Calculated properties

## film of Fd-3m Ge (110) on Pmc2_1 ScAlN2 (110) [wurtzite (10-10)]
r²SCAN+rVV10 with HSE06 band edges results
valence offset (film less substrate): 2.43 eV
conduction offset (film less substrate): -1.11 eV